{"formula": "MgCrVO4", "sg": "P4122, tetragonal", "xc": "r2SCAN+U", "theoretical band gap [eV]": 1.39}
{"formula": "Hf2PTe2", "sg": "R-3m", "xc": "HSE06+D3", "formation energy [eV/atom]": -1.23}
{"formula": "LaCo3NiB4", "sg": "P2, monoclinic", "xc": "PBE", "shear modulus [GPa]": 93.6, "Young's modulus [GPa]": 243}
{"formula": "Ti2OF5", "sg": "Imm2, orthorhombic", "xc": "r2SCAN+U", "volume [Å³/atom]": 14.2}